Simulation summary

Ta3Se2S2 (space group Cm); MACE-MPA-0 (machine-learned potential) (remark: doubtful: the cell and its end members may not have kept one structure); excess enthalpy over a mechanical mixture of C2/m Ta3S4 and C2/m Ta3Se4 19.88 meV per atom